{"formula": "PbMg(SO4)2", "sg": "No. 12", "xc": "r²SCAN", "electrons per atom (filled shells, Pb 6s)": 2.0, "band centre from the valence band top (filled shells, Pb 6s) [eV]": -4.91, "electrons per atom (filled shells, Pb 6p)": 0.7, "band centre from the valence band top (filled shells, Pb 6p) [eV]": -3.99, "electrons per atom (filled shells, S 3p)": 1.2, "band centre from the valence band top (filled shells, S 3p) [eV]": -6.11}
{"formula": "Rb3CePa2Te6", "sg": "No. 12", "xc": "r²SCAN+rVV10", "electrons per atom (filled shells, Pa 5f)": 1.9, "band centre from the Fermi level (filled shells, Pa 5f) [eV]": -0.68, "electrons per atom (filled shells, Te 5s)": 1.7, "band centre from the Fermi level (filled shells, Te 5s) [eV]": -11.53, "electrons per atom (filled shells, Te 5p)": 4.6, "band centre from the Fermi level (filled shells, Te 5p) [eV]": -3.20}
{"formula": "NaAg2CuCl5", "sg": "No. 36", "xc": "r²SCAN+U+rVV10", "electrons per atom (filled shells, Ag 4d)": 9.9, "band centre from the Fermi level (filled shells, Ag 4d) [eV]": -2.10, "electrons per atom (filled shells, Cu 3d)": 9.4, "band centre from the Fermi level (filled shells, Cu 3d) [eV]": -3.67, "electrons per atom (filled shells, Cl 3p)": 5.6, "band centre from the Fermi level (filled shells, Cl 3p) [eV]": -2.94}
{"formula": "BiMg2O2(AsO4)", "sg": "Cmcm", "xc": "r²SCAN", "electrons per atom (filled shells, Bi 6s)": 1.7, "band centre from the valence band top (filled shells, Bi 6s) [eV]": -7.84, "electrons per atom (filled shells, Bi 6p)": 1.4, "band centre from the valence band top (filled shells, Bi 6p) [eV]": -2.73, "electrons per atom (filled shells, As 4s)": 0.5, "band centre from the valence band top (filled shells, As 4s) [eV]": -8.20}
{"formula": "TiNi6Al", "sg": "P4/mmm", "xc": "r²SCAN", "electrons per atom (filled shells, Ti 3d)": 3.0, "band centre from the Fermi level (filled shells, Ti 3d) [eV]": -2.74, "electrons per atom (filled shells, Ni 3d)": 8.9, "band centre from the Fermi level (filled shells, Ni 3d) [eV]": -2.05, "electrons per atom (filled shells, Al 3p)": 2.5, "band centre from the Fermi level (filled shells, Al 3p) [eV]": -4.34}
{"formula": "BaNiZn2Ga", "sg": "P4/mmm", "xc": "r²SCAN", "electrons per atom (filled shells, Ga 4s)": 1.6, "band centre from the Fermi level (filled shells, Ga 4s) [eV]": -6.23, "electrons per atom (filled shells, Ga 4p)": 2.9, "band centre from the Fermi level (filled shells, Ga 4p) [eV]": -2.49}
{"formula": "La6Si7Br3", "sg": "Pmmn", "xc": "r²SCAN", "electrons per atom (filled shells, Br 4p)": 5.3, "band centre from the Fermi level (filled shells, Br 4p) [eV]": -5.09}
{"formula": "La3PtGe2", "sg": "Pnma", "xc": "r²SCAN", "electrons per atom (filled shells, Ge 4s)": 1.4, "band centre from the Fermi level (filled shells, Ge 4s) [eV]": -8.21, "electrons per atom (filled shells, Ge 4p)": 3.0, "band centre from the Fermi level (filled shells, Ge 4p) [eV]": -1.86}
{"formula": "Cr2RuIr9", "sg": "No. 123", "xc": "r²SCAN", "electrons per atom (filled shells, Cr 3d)": 5.0, "band centre from the Fermi level (filled shells, Cr 3d) [eV]": -2.48, "electrons per atom (filled shells, Ru 4d)": 7.2, "band centre from the Fermi level (filled shells, Ru 4d) [eV]": -3.46, "electrons per atom (filled shells, Ir 5d)": 7.8, "band centre from the Fermi level (filled shells, Ir 5d) [eV]": -3.81}
{"formula": "Y3Ga3Si2", "sg": "Cmcm", "xc": "r²SCAN", "electrons per atom (filled shells, Si 3p)": 2.9, "band centre from the Fermi level (filled shells, Si 3p) [eV]": -3.48}
{"formula": "LiNbFeGe", "sg": "F-43m", "xc": "r²SCAN", "electrons per atom (filled shells, Nb 4d)": 4.5, "band centre from the valence band top (filled shells, Nb 4d) [eV]": -2.30, "electrons per atom (filled shells, Fe 3d)": 7.0, "band centre from the valence band top (filled shells, Fe 3d) [eV]": -1.43, "electrons per atom (filled shells, Ge 4s)": 1.3, "band centre from the valence band top (filled shells, Ge 4s) [eV]": -9.52}
{"formula": "CsNpCuPo3", "sg": "Cmcm", "xc": "r²SCAN+rVV10", "electrons per atom (filled shells, Cs 5p)": 6.0, "band centre from the Fermi level (filled shells, Cs 5p) [eV]": -8.82, "electrons per atom (filled shells, Np 6d)": 2.3, "band centre from the Fermi level (filled shells, Np 6d) [eV]": -2.78, "electrons per atom (filled shells, Np 5f)": 4.1, "band centre from the Fermi level (filled shells, Np 5f) [eV]": -0.89}
{"formula": "Sc3Rh4P4", "sg": "No. 71", "xc": "r²SCAN", "electrons per atom (filled shells, Sc 3d)": 1.9, "band centre from the Fermi level (filled shells, Sc 3d) [eV]": -2.72, "electrons per atom (filled shells, Rh 4d)": 8.2, "band centre from the Fermi level (filled shells, Rh 4d) [eV]": -3.32, "electrons per atom (filled shells, P 3p)": 3.7, "band centre from the Fermi level (filled shells, P 3p) [eV]": -4.82}
{"formula": "La2SeS2", "sg": "No. 36", "xc": "r²SCAN+rVV10", "electrons per atom (filled shells, La 5d)": 1.8, "electrons per atom (filled shells, La 4f)": 0.2, "band centre from the valence band top (filled shells, La 4f) [eV]": -1.60, "electrons per atom (filled shells, Se 4p)": 4.6, "band centre from the valence band top (filled shells, Se 4p) [eV]": -1.56, "electrons per atom (filled shells, S 3p)": 4.7}
{"formula": "Y12Ni6Sb", "sg": "No. 204", "xc": "r²SCAN", "electrons per atom (filled shells, Y 4d)": 2.1, "band centre from the Fermi level (filled shells, Y 4d) [eV]": -1.61, "electrons per atom (filled shells, Ni 3d)": 8.9, "band centre from the Fermi level (filled shells, Ni 3d) [eV]": -2.04, "electrons per atom (filled shells, Sb 5s)": 1.6, "band centre from the Fermi level (filled shells, Sb 5s) [eV]": -9.82}
{"formula": "Eu2Os3B5", "sg": "C2", "xc": "r²SCAN", "electrons per atom (filled shells, Eu 5d)": 1.6, "band centre from the Fermi level (filled shells, Eu 5d) [eV]": -3.25, "electrons per atom (filled shells, Eu 4f)": 6.7, "band centre from the Fermi level (filled shells, Eu 4f) [eV]": -0.43, "electrons per atom (filled shells, Os 5d)": 6.8, "band centre from the Fermi level (filled shells, Os 5d) [eV]": -3.59}
{"formula": "Y2Sc3Sb2", "sg": "No. 12", "xc": "r²SCAN+rVV10", "electrons per atom (filled shells, Sb 5p)": 3.9, "band centre from the Fermi level (filled shells, Sb 5p) [eV]": -3.39}
{"formula": "Ba3NpPu2O9", "sg": "No. 164", "xc": "r²SCAN+U", "electrons per atom (filled shells, Pu 6d)": 1.5, "band centre from the valence band top (filled shells, Pu 6d) [eV]": -4.16, "electrons per atom (filled shells, Pu 5f)": 4.8, "band centre from the valence band top (filled shells, Pu 5f) [eV]": -1.59, "electrons per atom (filled shells, O 2p)": 4.8, "band centre from the valence band top (filled shells, O 2p) [eV]": -3.35}
{"formula": "Mg2Rh", "sg": "No. 139", "xc": "r²SCAN", "electrons per atom (filled shells, Rh 4d)": 9.0, "band centre from the Fermi level (filled shells, Rh 4d) [eV]": -2.05}
{"formula": "Pd2AgBi", "sg": "No. 123", "xc": "r²SCAN", "electrons per atom (filled shells, Bi 6p)": 3.1, "band centre from the Fermi level (filled shells, Bi 6p) [eV]": -3.97}
{"formula": "MgPt5Sb", "sg": "No. 123", "xc": "r²SCAN", "electrons per atom (filled shells, Pt 5d)": 9.1, "band centre from the Fermi level (filled shells, Pt 5d) [eV]": -3.15, "electrons per atom (filled shells, Sb 5s)": 1.6, "band centre from the Fermi level (filled shells, Sb 5s) [eV]": -10.42, "electrons per atom (filled shells, Sb 5p)": 3.3, "band centre from the Fermi level (filled shells, Sb 5p) [eV]": -4.57}
{"formula": "Sr3Zn6Sn5", "sg": "No. 59", "xc": "r²SCAN", "electrons per atom (filled shells, Zn 3d)": 10, "band centre from the Fermi level (filled shells, Zn 3d) [eV]": -7.66, "electrons per atom (filled shells, Sn 5s)": 1.7, "band centre from the Fermi level (filled shells, Sn 5s) [eV]": -7.42, "electrons per atom (filled shells, Sn 5p)": 3.8, "band centre from the Fermi level (filled shells, Sn 5p) [eV]": -2.44}
{"formula": "SbCl3F2", "sg": "I4", "xc": "r²SCAN+rVV10", "electrons per atom (filled shells, Sb 5s)": 1.0, "band centre from the valence band top (filled shells, Sb 5s) [eV]": -9.74, "electrons per atom (filled shells, Sb 5p)": 1.2, "band centre from the valence band top (filled shells, Sb 5p) [eV]": -4.27, "electrons per atom (filled shells, Cl 3p)": 5.3, "band centre from the valence band top (filled shells, Cl 3p) [eV]": -1.17}
{"formula": "MgSO4", "sg": "No. 31", "xc": "r²SCAN", "electrons per atom (filled shells, S 3p)": 1.2, "band centre from the valence band top (filled shells, S 3p) [eV]": -6.31, "electrons per atom (filled shells, O 2p)": 5.0, "band centre from the valence band top (filled shells, O 2p) [eV]": -3.04}